{"formula": "Ca2Fe2CP2", "sg": "C2/m", "xc": "r²SCAN", "average QTAIM charge of Ca [e]": 1.42, "average QTAIM charge of Fe [e]": 0.43, "average QTAIM charge of C [e]": -1.32, "average QTAIM charge of P [e]": -1.19}
{"formula": "Ca3Au4Ge2", "sg": "C2/m", "xc": "r²SCAN", "average QTAIM charge of Ca [e]": 1.44, "average QTAIM charge of Au [e]": -1.00, "average QTAIM charge of Ge [e]": -0.16}
{"formula": "La3CoAg", "sg": "C2/m", "xc": "r²SCAN", "average QTAIM charge of La [e]": 0.94, "average QTAIM charge of Co [e]": -1.48, "average QTAIM charge of Ag [e]": -1.33}
{"formula": "SrZnIn3", "sg": "Cmcm", "xc": "r²SCAN", "average QTAIM charge of Sr [e]": 1.39, "average QTAIM charge of Zn [e]": -0.40, "average QTAIM charge of In [e]": -0.33}
{"formula": "BaYb2NiO5", "sg": "Immm", "xc": "r2SCAN+U", "average QTAIM charge of Ba [e]": 1.54, "average QTAIM charge of Yb [e]": 2.10, "average QTAIM charge of Ni [e]": 1.26, "average QTAIM charge of O [e]": -1.40}
{"formula": "InTi2F8", "sg": "Immm", "xc": "r2SCAN+U", "average QTAIM charge of In [e]": 1.01, "average QTAIM charge of Ti [e]": 2.36, "average QTAIM charge of F [e]": -0.72}
{"formula": "Sc2MgC", "sg": "R-3m", "xc": "r²SCAN", "average QTAIM charge of Sc [e]": 1.50, "average QTAIM charge of Mg [e]": -0.69, "average QTAIM charge of C [e]": -2.31}
{"formula": "C10H11NOS", "sg": "P-1", "xc": "r2SCAN+rVV10", "average QTAIM charge of C [e]": 0.17, "average QTAIM charge of H [e]": 0.06, "average QTAIM charge of O [e]": -1.26, "average QTAIM charge of N [e]": -1.27, "average QTAIM charge of S [e]": 0.23}
{"formula": "CaMg3Au4", "sg": "P4/mmm", "xc": "r²SCAN", "average QTAIM charge of Ca [e]": 1.39, "average QTAIM charge of Mg [e]": 1.60, "average QTAIM charge of Au [e]": -1.54}
{"formula": "Mg4RhPt2", "sg": "R-3m", "xc": "r²SCAN", "average QTAIM charge of Mg [e]": 1.57, "average QTAIM charge of Rh [e]": -1.23, "average QTAIM charge of Pt [e]": -2.53}
{"formula": "Sr2MgPd3Al4", "sg": "P-4m2", "xc": "r²SCAN", "average QTAIM charge of Sr [e]": 1.35, "average QTAIM charge of Mg [e]": 1.41, "average QTAIM charge of Pd [e]": -2.31, "average QTAIM charge of Al [e]": 0.70}
{"formula": "Mg2Ir5GaB2", "sg": "P4/mbm", "xc": "r²SCAN", "average QTAIM charge of Mg [e]": 1.66, "average QTAIM charge of Ir [e]": -0.86, "average QTAIM charge of Ga [e]": 0.69, "average QTAIM charge of B [e]": 0.15}
{"formula": "Zn3MnS4", "sg": "P3m1", "xc": "r²SCAN", "average QTAIM charge of Zn [e]": 0.97, "average QTAIM charge of Mn [e]": 1.22, "average QTAIM charge of S [e]": -1.03}
{"formula": "Pd6Pt2Al", "sg": "C2/m", "xc": "r²SCAN", "average QTAIM charge of Pd [e]": -0.27, "average QTAIM charge of Pt [e]": -0.17, "average QTAIM charge of Al [e]": 1.98}
{"formula": "PrCo2Ga8", "sg": "Pbam", "xc": "r²SCAN", "average QTAIM charge of Pr [e]": 1.42, "average QTAIM charge of Co [e]": -0.54, "average QTAIM charge of Ga [e]": -0.04}
{"formula": "BaMoF5", "sg": "P212121", "xc": "r2SCAN+U", "average QTAIM charge of Ba [e]": 1.76, "average QTAIM charge of Mo [e]": 2.15, "average QTAIM charge of F [e]": -0.78}